[DFT-PBEsol] NaLiSn4Cl10 in I422, tetragonal, at 2 GPa: calculated direct band gap = 2.624 eV
[r²SCAN+D3(BJ)] S in C2/c, monoclinic: calculated direct band gap = 1.903 eV
[hybrid DFT (HSE06)] HgSnGePAs in Pm (remark: doubtful): calculated direct band gap = 1.046 eV
[HSE06+D3] CIN in Pmmn, orthorhombic: calculated direct band gap = 5.446 eV
[GLLB-SC] Mg4WTe3O16 in C2, monoclinic, (001) plane strained biaxially by -3%: calculated direct band gap = 4.869 eV
[M05] Al3B2P3As2 in R3m: calculated direct band gap = 2.057 eV
[DFT (r2SCAN)] TiSeS4 in P2/m, monoclinic, lattice parameters set to ZrSeS4 values: calculated direct band gap = 0.708 eV
[r²SCAN+D3(BJ)] SeS in P1, +3% biaxial strain in the (001) plane (remark: doubtful: it relaxed to a cell whose proportions differ from the given one's by over 8%): calculated direct band gap = 2.119 eV
[HSE12s] BaSF6 in C2, monoclinic: calculated direct band gap = 6.416 eV, median photon energy hν for optical transitions = 12.97 eV
[r²SCAN+D3(BJ)] C12H4N4S3 in Pna2_1, orthorhombic: calculated direct band gap = 1.440 eV
[RS-DDH] C2N2O6S2 in C2/c, monoclinic, at 1.5 GPa: calculated direct band gap = 6.998 eV
[HLE17] cassiterite (SnO2), +2.25% shear, axes [110] and [001]: calculated direct band gap = 1.479 eV [experiment: unstrained SnO2 (rutile, P42/mnm): band gap = 3.5 eV]
[HSE06+D3] C4H20Cl6Ir2O6 in P-1, -1.5% uniaxial strain along [100]: calculated direct band gap = 3.777 eV, energy relative to the unstrained structure = 0.311 meV per atom, σ (uniaxial, tension positive) = -0.398 GPa
[r²SCAN+D3(BJ)] IF5 in Cmc2_1, orthorhombic, (001) plane strained biaxially by +1%: calculated direct band gap = 5.318 eV
[rVV10] C2H8FN4O4P in Cc, -2.4% uniaxial strain along [001], other dimensions held: calculated direct band gap = 4.883 eV
[r²SCANh] TiO2 in P6_3/mmc, hexagonal, at 2 GPa: calculated direct band gap = 4.739 eV [experiment: TiO2 (anatase, I41/amd) at ambient pressure: smallest direct gap = 3.5 eV]